[r²SCAN] CsCO [#139]: calculated band gap = 3.0 eV
[HSE] trinickel aluminide [#59], (001) face, 4.3 Å film: calculated band gap = 0.0 eV; vs lab value: bulk Ni3Al (Cu3Au type, Pm-3m): band gap = 0 eV (a metal, no gap)
[GGA-PBEsol] Ba3Al2Ge2 [#71], (100) face, 4.3 Å film: calculated band gap = 0.0 eV
[r²SCAN] BaMgLaBiO5 [#44]: calculated band gap = 2.8 eV
[r²SCAN] InAl3As2Sb2 [#156], (11-20) face, 4.2 Å film: calculated band gap = 1.9 eV
[HSE12] Sr3InAlSi2 [#44], (010) face, 9.5 Å film: calculated band gap = 0.0 eV
[HISS] ZrAu2Ga [Fm-3m], (110) surface, 9.3 Å film: calculated band gap = 0.0 eV
[HSE] Mg3Y3Au2Ag [#189]: calculated band gap = 0.0 eV
[HISS+SOC] Ba2SrCa [P4mm]: calculated band gap = 0.0 eV
[GGA-PBEsol] MgY8S4 [#87], (101) face, 11.0 Å film: calculated band gap = 0.0 eV
[HSE] Ba2AgIn2 [#12], (010) face, 10.4 Å film: calculated band gap = 0.0 eV
[HSE] Tl2CdGeS4 [I-42m], (001) surface, 6.5 Å film: calculated band gap = 0.7 eV
[HSE] Ti2In [#63], (001) face, 12.0 Å film: calculated band gap = 0.0 eV
[r²SCAN] MgPdAuZn [#216]: calculated band gap = 0.0 eV
[vdW-DF-cx] SrCu3Si2 [P63/mmc], (10-10) surface, 3.5 Å film: calculated band gap = 0.0 eV
[rVV10] Ca2MnBr6 [#12], isolated sheet, 2 layers: calculated band gap = 1.8 eV
[rVV10] Hf3ZrS2Se6 [#6], isolated sheet, 1 layer: calculated band gap = 0.6 eV
[DFT-LDA] HfSn2Se6 [#162], isolated sheet, 2 layers: calculated band gap = 0.2 eV
[HSE] In4AlGaAs4Sb2 [#12]: calculated band gap = 0.0 eV
[HSE] ScSbSe [#129], (110) face, 10.7 Å film: calculated band gap = 0.0 eV
[HSE] MgYPt2 [Fm-3m]: calculated band gap = 0.0 eV
[HSE] KGaSe2 [C2/c], (001) surface, 10.7 Å film: calculated band gap = 3.5 eV
[r²SCAN] Hf3Ir3GaGe2 [P-62m], (10-10) surface, 16.9 Å film: calculated band gap = 0.0 eV
[HSEsol] CaLaNi4Ge2 [#187], (11-20) face, 10.2 Å film: calculated band gap = 0.0 eV
[LDA (VWN)] BiGaSnTe [#160]: calculated band gap = 0.0 eV
[SCAN] LiAuS2 [#12], (100) face, 13.4 Å film: calculated band gap = 0.8 eV
[HSEsol+SOC] BiSO3F [#11]: calculated band gap = 3.3 eV
[HSE] MgZr3Pt2PdAl2 [#38], (010) face, 12.4 Å film: calculated band gap = 0.0 eV
[r²SCAN] Na4La2TcReN8 [#5]: calculated band gap = 1.8 eV
[GGA-PBEsol] Sc2Sb, film with its surfaces parallel to the (101) planes, about 7 Å thick, with Cu for the outermost Sc: calculated band gap = 0.0 eV
[r²SCAN] Ta2S3 [#11], (110) face, 8.6 Å film: calculated band gap = 0.3 eV
[HSE] Fe2Sb3 [#167]: calculated band gap = 0.0 eV